{"formula": "GaAuPdHf", "sg": "F-43m", "xc": "r2SCAN", "λ at the reflectance dip [nm]": 390, "reflectivity at the dip [%]": 35}